First-principles data

Cu2 Si2 Sr1 in Fmmm was studied in PBEsol, where its bulk modulus equals 95 GPa.

Au1 P1 S2 in Pm ((100) in-plane biaxial strain of -1%) was studied in HSE06+D3, where its longest distance from P to its first shell of neighbours equals 2.267 Å and its strain normal to the (100) plane equals 0.685 %.

CsSbCl6 in R-3 (+2.4% biaxial strain in the (0001) plane, other dimensions held) was studied in PBEsol, where its energy relative to the unstrained cell equals 1.370 meV/atom and its mean in-plane stress, positive in tension equals 0.274 GPa.

SnPtTe4 in Imma was studied in PBEsol, where its formation energy equals -0.21 eV/atom.